Calculated properties

MACE-MPA-0 (machine-learned potential) predicts that Ba2CaBiO6(11-20) surface [R-3] (6.1 Å film) has a surface formation energy of 0.7 J/m2.
DFT (LDA) predicts that VP4(001) surface [C2/c] (5.4 Å film) (remark: doubtful: it includes the strain energy of another functional's geometry) has a surface formation energy of 1.2 J/m2.
HSE12s gives WTi3C4(100) surface [I4/mmm] (10.7 Å film) (remark: doubtful: it includes the strain energy of another functional's geometry) a surface formation energy of 1.7 J/m2.
DFT-HSE06 predicts that the (110) surface of Ti3FeN [Cmcm] (11.4 Å film) (remark: doubtful: it includes the strain energy of another functional's geometry) has a surface formation energy of 2.7 J/m2.
DFT-PBEsol predicts that the (100) surface of Mg5In [Amm2] (9.7 Å film) has a surface formation energy of 0.8 J/m2.
DFT-r2SCAN gives CaAu3Zn3(0001) surface [P6_3/m] (6.3 Å film) a surface formation energy of 0.9 J/m2.
PET-OMat-S (machine-learned potential) predicts that Sr3RuC4(010) surface [C2/m] (3.7 Å film) has a surface formation energy of 0.7 J/m2.
rev-vdW-DF2 predicts that TiWN(110) surface [I4_1md] (4.5 Å film) (remark: doubtful: it includes the strain energy of another functional's geometry) has a surface formation energy of 3.2 J/m2.